crystal  space group  case  theory  remark  cell volume per atom [Å³/atom]
ordered SrS0.5Se0.5  R3m, rhombohedral  -  PBEsol+D3(BJ)  -  27.4
TaRh2  Cmmm  +1.6% biaxial strain in the (001) plane  PET-OMAD-S (machine-learned potential)  -  14.9
γ′-AlPt3  -  (110)-plane biaxial strain: -1.6%  r2SCAN+SOC  -  14.4
ordered MgScMo0.5W0.5O4  C2/m, monoclinic  uniaxially strained by +0.75% along [010]  PET-OMat-S (machine-learned potential)  not the ground state; doubtful: it relaxed to a cell whose proportions differ from the given one's by over 8%  12.6
W2TiN3  Cm, monoclinic  -  r²SCAN  -  9.9
titanium monophosphide (TiP)  P-6m2, hexagonal  -  LAK  -  16.2
SnGe2  P-3m1, trigonal  (0001)-plane biaxial strain: -0.5%  LDA  -  25.2
GaIn2Sr6Si3  C2, monoclinic  -  HSE06  -  31.3